Al$_3$Pt$_2$PdZr$_3$ (P$\bar{6}$2m) by r²SCAN → principal EFG component V$_{zz}$ at the Zr site 5.14 ×10²¹ V/m², EFG asymmetry parameter η at the Zr site 0.68, Zr quadrupolar coupling constant C$_Q$ (absolute value) 21.9 MHz, maximum zirconium nuclear quadrupole resonance (NQR) frequency 6.11 MHz, principal EFG component V$_{zz}$ at the Pd site 7.54 ×10²¹ V/m², EFG asymmetry parameter η at the Pd site 0.00
InBa$_2$SbAs (P2$_1$/m) by r2SCAN+rVV10 → principal EFG component V$_{zz}$ at the In site -11.2 ×10²¹ V/m², EFG asymmetry parameter η at the In site 0.43, In quadrupolar coupling constant C$_Q$ (absolute value) 209 MHz, maximum indium nuclear quadrupole resonance (NQR) frequency 34.3 MHz, principal EFG component V$_{zz}$ at the Sb site -17.3 ×10²¹ V/m², EFG asymmetry parameter η at the Sb site 0.67
In$_2$AuPt$_2$MgLa$_3$ (Amm2) by r²SCAN → principal EFG component V$_{zz}$ at the Mg site 0.67 ×10²¹ V/m², EFG asymmetry parameter η at the Mg site 0.46, Mg quadrupolar coupling constant C$_Q$ (absolute value) 3.20 MHz, maximum magnesium nuclear quadrupole resonance (NQR) frequency 0.925 MHz, principal EFG component V$_{zz}$ at the In site -4.18 ×10²¹ V/m², EFG asymmetry parameter η at the In site 0.13
Ni$_2$SrGeAs (I4mm) by r²SCAN → principal EFG component V$_{zz}$ at the As site 11.9 ×10²¹ V/m², EFG asymmetry parameter η at the As site 0.00, As quadrupolar coupling constant C$_Q$ (absolute value) 89.7 MHz, maximum arsenic nuclear quadrupole resonance (NQR) frequency 44.8 MHz
Rh$_2$FeSe$_4$ (Cm) by r²SCAN → principal EFG component V$_{zz}$ at the Fe site -8.18 ×10²¹ V/m², EFG asymmetry parameter η at the Fe site 0.84
BiTi$_6$Hf (Amm2) by r²SCAN → principal EFG component V$_{zz}$ at the Hf site -15.2 ×10²¹ V/m², EFG asymmetry parameter η at the Hf site 0.11, Hf quadrupolar coupling constant C$_Q$ (absolute value) 1238 MHz, maximum hafnium nuclear quadrupole resonance (NQR) frequency 265 MHz, principal EFG component V$_{zz}$ at the Bi site -9.39 ×10²¹ V/m², EFG asymmetry parameter η at the Bi site 0.19
In12GaSn3 (P4/mmm) by r²SCAN → principal EFG component V$_{zz}$ at the Ga site 1.72 ×10²¹ V/m², EFG asymmetry parameter η at the Ga site 0.00, Ga quadrupolar coupling constant C$_Q$ (absolute value) 7.12 MHz, maximum gallium nuclear quadrupole resonance (NQR) frequency 3.56 MHz
CaPt4In6 (I-42m) by r²SCAN → principal EFG component V$_{zz}$ at the Ca site 2.98 ×10²¹ V/m², EFG asymmetry parameter η at the Ca site 0.00, Ca quadrupolar coupling constant C$_Q$ (absolute value) 2.94 MHz, maximum calcium nuclear quadrupole resonance (NQR) frequency 0.629 MHz